Computed values

C on Si's site with added H near the interface of SiO2 on 4H-SiC(11-20), 6.8 Å into the 4H-SiC from interface 1
functional: r2SCAN meta-GGA
remark: one site in one model; this method missed its lab check
C-H bond length (charge state 0): 1.096 Å
harmonic C-H stretch wavenumber (charge state 0): 2834 cm-1
anharmonic C-H stretch wavenumber (charge state 0): 2551 cm-1
harmonic C-D stretch wavenumber (charge state 0): 2081 cm-1
anharmonic C-D stretch wavenumber (charge state 0): 1932 cm-1